Calculated properties

Co2PtCu (Pmmm), (110) surface, 8.4 Å film
functional: DFT (PBEsol)
electronic density of states near the Fermi level (within about 0.2 eV): 1.149 states/eV per atom
spin polarization near the Fermi level: -71.06 %
max. atomic spin moment ms: 1.807 μB

Ni2GeSi (Pmc21)
functional: RPBE
average volume per atom: 13 Å³/atom

ZrHfO₄ (#4)
functional: DFT-LDA
conduction-band effective mass: 1.28 m₀

GeCN2O (Cc)
functional: SevenNet-l3i5 (machine-learned potential)
average volume per atom: 10 Å³/atom

MoGe (#191)
functional: DFT-LDA
electronic density of states near the Fermi level (within about 0.2 eV): 0.611 states/eV per atom

alpha-Ge(110), 14.3 Å thick hydrogen-passivated film
functional: r2SCAN meta-GGA
VBM depth below vacuum: 4.4 eV

Pb₅S₂Se₃(100) (#139), film thickness 4.3 Å
functional: DFT (PBE)
VBM depth below vacuum: 4.7 eV

monoclinic ZrLi₂O₃
functional: DFT (PBE)
remark: doubtful
harmonic average of the effective mass of holes over crystal directions: 1.492 m₀

GaLiCs₂F₆ (#164)
functional: DFT (PBEsol)
ΔHf: -2.9 eV per atom

Ni₂Fe₃, (0001) surface slab, ≈8-Å-thick layer, film plane {111} in the underlying cubic frame
functional: DFT (PBE)
unit cell dimension a: 4.040 angstrom
⟨dNN⟩: 2.350 angstrom
vertical distance between the top and bottom atoms: 7.085 angstrom

NiPdGe₂ (#11)
functional: DFT (PBE)
unit cell dimension a: 5.606 angstrom
b: 3.550 angstrom
c: 6.095 angstrom
theoretical density: 8.497 g/cm^3
⟨dNN⟩: 2.418 angstrom
cell angle beta (conventional cell): 90.29 deg

FeNaAs (#129), Cd dopant on a Na site, sublattice concentration 1/8
functional: DFT (PBE)
electronic density of states near the Fermi level (within about 0.4 eV): 0.674 states/eV per atom
total magnetization of the cell: 0.000 μB
max. atomic spin moment ms: 1.841 μB

NbTaSc₆O₁₄ (#5)
functional: r2SCAN meta-GGA
theoretical density: 4.948 g/cm^3
⟨dNN⟩: 2.020 angstrom
unit cell dimension a: 10.03 angstrom
b: 7.241 angstrom
c: 7.091 angstrom
cell angle beta (conventional cell): 90.08 deg

TiAs (P63/mmc), Si substituting for As (site 1 of 2), 1 in 16
functional: DFT (PBE)
unit cell dimension a: 3.645 angstrom
c: 12.11 angstrom
average bond length at the dopant site (6 nearest neighbors): 2.504 angstrom
relative change in mean atomic volume: -0.326 %

Zn₃Mg₃SSe₅(010) (#8), film thickness 12.3 Å
functional: DFT (PBE)
electron affinity: 3.9 eV

RuTiO₄(010) (#65), film thickness 13.3 Å
functional: HSE06 hybrid DFT
calculated VBM–CBM gap: 0.0 eV

SnGeS₂Se₂ (#8), isolated sheet, 1 monolayer
functional: PBE+D3(BJ)
remark: doubtful: the gap is so narrow that the bands may be inverted
harmonic average of the effective mass of holes over crystal directions: 0.320 m₀

fcc Ru(111), film thickness 8.7 Å
functional: DFT (PBE)
calculated VBM–CBM gap: 0.0 eV
lab value: bulk Ru (hexagonal, P63/mmc): band gap = 0 eV (a metal, no gap)

Mo₂ZrN₃(101̄0) (#182), film thickness 8.7 Å
functional: DFT-LDA
⟨dNN⟩: 2.097 angstrom
geometric slab thickness excluding atomic radii: 7.304 angstrom
min. internuclear distance: 2.020 angstrom

WN (#156), neutral N-site vacancy, 36-atom host supercell
functional: DFT-LDA
electronic density of states near the Fermi level (within about 0.4 eV): 0.655 states/eV per atom

TiHfS₄ (#7)
functional: PET-OMAD-S (machine-learned potential)
ΔHf: -1.4 eV per atom

BiSb3Te6, sheet
functional: DFT (PBEsol)
electron affinity: 4.4 eV

orthorhombic TaLaO₄(010), film thickness 22.0 Å
functional: DFT (PBEsol)
calculated smallest direct gap: 3.342 eV

ZnPtY₂ (#123), neutral interstitial O atom, 32-atom host supercell
functional: DFT (PBE)
largest atomic shift in the host crystal: 0.365 angstrom

Pb₃S₂Se(110) (#139), film thickness 9.0 Å
functional: DFT-LDA
electron affinity: 3.9 eV

Zr3N2 (R-3c), (0001) surface, 5.2 Å film
functional: DFT (PBE)
electronic density of states near the Fermi level (within about 0.2 eV): 1.073 states/eV per atom

SnGe₅(010) (#44), 12.4 Å thick hydrogen-passivated film
functional: PBE+D3(BJ)
VBM depth below vacuum: 4.2 eV

wolframite-type TaScO₄(010), film thickness 11.4 Å
functional: DFT (PBEsol)
electron affinity: 3.1 eV

ZnCd₂MgS₄ (#156)
functional: DFT (PBEsol)
bulk elastic modulus: 63 GPa

Pt3IrSi4 (Cm)
functional: PET-OMat-S (machine-learned potential)
GH: 81.23 GPa
isotropic Young's modulus in the Voigt–Reuss–Hill (VRH) scheme: 213.2 GPa
highest zone-center phonon frequency of the computed cell: 421.7 1/cm
Hill-averaged Poisson ratio: 0.312
vL (polycrystal): 4.923 km/s
transverse sound velocity vt of the polycrystalline aggregate: 2.574 km/s

IrTiSi₂(010) (#11), film thickness 6.0 Å
functional: DFT (PBE)
work function Φ: 4.5 eV

SnGeO₄ (#113)
functional: MACE-MPA-0 (machine-learned potential)
ΔHf: -1.8 eV per atom